Calculated properties

compound, space group, method, calculated E_g [eV]
CeCrSbO₆, P-31c, HSE06 hybrid DFT, 2.5